PtTl2Cl4Br2 (101) surface [I4/mmm], 17.1 Å thick by HSE -> mean NN distance 2.592 Å, film thickness measured between the outermost atomic centers 14.83 Å, minimum nearest-neighbour distance 2.315 Å
zincblende BeO (110) surface, 13.4 Å thick by LAK (remark: doubtful: it includes the strain energy of another functional's geometry) -> surface energy σ 1.60 J m⁻²